First-principles data

compound & case & method & remark & highest stable charge [e] & lowest stable charge [e] \\
\hline
rhombohedral Bi₂Te₃ & substitutional silver on the bismuth site & r²SCAN+rVV10 with HSE06 band edges & a further charge may be stable; this method missed its lab check & 0.00 & -2 \\